initially bare 4H-SiC(11-20) after adsorption of 7.5 Br per nm², simulation cell with a 1.07 nm² cross-section parallel to the surface; r²SCAN+rVV10 (remark: from a provisional projection); mean Br-Si ICOHP for added Br bonded to 1 Si -6.79 eV; average covalent bond order ICOBI between Br and Si for newly added Br bonded to 1 Si 0.90